[HSE06] LuAl (space group Pm-3m), +1.6% uniaxial strain along [001], other dimensions held (remark: without LO-TO splitting): highest phonon wavenumber at q = 0 (without LO–TO splitting) = 227 cm^-1
[r2SCAN] InAuNiSn (space group P3m1, #156), (11-20) biaxial strain, ε_∥ = +1.5%, ε_⊥ = 0: ρ(300 K) = 10.3 uOhm cm
[PBEsol] Ca2FeCo3Si4 (space group C222, #21): density of states within about 0.4 eV of the Fermi energy = 0.570 states/eV per atom, polycrystalline shear modulus in the Voigt-Reuss-Hill approximation = 83.15 GPa, polycrystalline Young's modulus (Hill) = 203.4 GPa, highest phonon frequency at q = 0 for the cell used in the calculation = 418.8 cm^-1, ΔH_mix relative to CaFe2Si2 (I4/mmm) and CaCo2Si2 (I4/mmm) = -7.322 meV per atom, Voigt-Reuss-Hill Poisson ratio ν_VRH = 0.223
[HSE06] ZrNbRuN3 (space group P6322, #182): cell volume per atom = 10.8 A^3/atom
[PBEsol] ScSbTe (space group P4/nmm, #129): ρλ along the c-axis = 53.22 10⁻¹⁶ Ω m²
[PBEsol] RbMgTlF4 (space group I4mm), -1.2% biaxial strain in the (001) plane: energy relative to the unstrained structure = 1.484 meV per atom, average in-plane stress (tensile positive) = -1.254 GPa
[PET-MAD-S 1.6 (machine-learned potential)] Zn3Se2Te (space group Imm2, #44): enthalpy of formation = -0.77 eV/atom
[rigid-ion Morse (force field)] MgSiO3 post-perovskite (space group Cmcm), +2.25% shear strain between [010] and [100]: energy relative to the unstrained structure = 0.486 meV per atom, shear stress = 0.797 GPa